Computed values

When H2 adsorbed on a full inhibitor layer of aniline (bound by aniline + OH* → C6H6N* + H2O; 3.8 per nm²) on OH-terminated disordered RuO₂ layer on Ru(0001) at 3.8 OH/nm², modelling native ruthenium oxide (A = 1.57 nm² per cell) is calculated with r2SCAN+rVV10 (remark: one patch of a glass that a learned potential made), the d_min(H_molecule–O_surface) is 2.50 Å and the net Bader charge of the adsorbed molecule is 0.00 e.